Calculated properties

Calculations on Li2UBr6 (C2/m) with HSE (remark: doubtful: it includes the strain energy of another functional's geometry) yield an E_form of -1.76 eV/atom.
Calculations on PdNb2Te5Se (Cm) with HSE (remark: doubtful: it includes the strain energy of another functional's geometry) yield an E_form of -0.58 eV/atom.
Calculations on ZrSn3Se8 (P2/m) with r2SCAN+D3(BJ) yield an E_form of -0.67 eV/atom.
With r²SCAN, we obtain for Pb6SeS3Te2 (C2) an E_form of -0.58 eV/atom.
With PET-MAD-S 1.6 (machine-learned potential), we obtain for Cs5F4Cl (C2/m) an E_form of -2.73 eV/atom.
Calculations on PdNi3 (C2/m) with PET-OMat-S (machine-learned potential) yield an E_form of 0.04 eV/atom.
Calculations on MgCoGa2 (P2_1/c) with LDA (remark: doubtful: it includes the strain energy of another functional's geometry) yield an E_form of -0.33 eV/atom.
With SevenNet-0 (machine-learned potential), we obtain for Ti7AlO12 (P1) an E_form of -2.86 eV/atom.
Calculations on Ta3WMo2 (P4/mmm) with OFR2 (remark: doubtful: it includes the strain energy of another functional's geometry) yield an E_form of -0.16 eV/atom.
With rMS-RPBEl, we obtain for Ba2SrAu3In9 (Fmm2) (remark: doubtful: it includes the strain energy of another functional's geometry) an E_form of -0.53 eV/atom.
Calculations on TiRhCoSn (F-43m) with rVV10 (remark: not the ground state; doubtful: it includes the strain energy of another functional's geometry) yield an E_form of -0.42 eV/atom.
Calculations on Hg2Zn3S4Se (Cm) with PET-MAD-S 1.6+D3(BJ) (machine-learned potential) yield an E_form of -0.70 eV/atom.
Calculations on ZrTi2In5 (I4/mmm) with HSE (remark: doubtful: it includes the strain energy of another functional's geometry) yield an E_form of -0.28 eV/atom.
Calculations on Ti8In2C3N3 (P-3m1) with LDA (remark: doubtful: it includes the strain energy of another functional's geometry) yield an E_form of -1.35 eV/atom.
With GGA-PBEsol, we obtain for Mg3La2Pd2 (C2/m) an E_form of -0.53 eV/atom.
With GAM, we obtain for Zr5Ti2N7 (I4/mmm) (remark: doubtful: it includes the strain energy of another functional's geometry) an E_form of -1.00 eV/atom.